DFT results

We ran PBEsol on monocalcium gallate (space group Fd-3m, #227) and found that its formation energy is -2.3 eV/atom.

When Zr2Ag2GaAl (space group P-6m2) is calculated with LAK, the density of states within about 0.2 eV of the Fermi level is 0.773 states/eV per atom.

When AlW2 (space group P-3m1, #164) is calculated with HISS+SOC, the volume is 15 Å³/atom.

When AuC2STi4 (space group P-6m2, #187) (in the V4AuC2S lattice) is calculated with HSE06, the density of states within about 0.2 eV of the Fermi level is 0.485 states/eV per atom.